Simulation summary

Compound	Symmetry	Case	Functional	Remark	Result
Si7Ge3Sn4	R3m	at 1.5 GPa	r²SCAN	-	lattice constant a 4.057 Å; lattice constant c 70.69 Å; density 4.397 g/cm³; mean distance to the nearest neighbour 2.455 Å
PdCo$_7$	Fmmm	-	vdW-DF-cx	-	volume 11.1 Å³ per atom
V$_2$S$_5$	P2/m	3 GPa	PET-MAD-S 1.6 (machine-learned potential)	-	volume 20.3 Å³ per atom
layered Li$_2$MnO$_3$	C2/m	under biaxial strain of -3% in the (001) plane	LDA	doubtful	hole mass (harmonic mean over directions) 4.610 m_e